Computed values

r2SCAN+rVV10 gives trigonal La2O3(0001)/monoclinic La2Si2O7(001) a work of separation (WoS) of 1.38 J/m², a smallest cross-interface atomic separation of 2.17 Å and an interface dipole of -1.12 eV.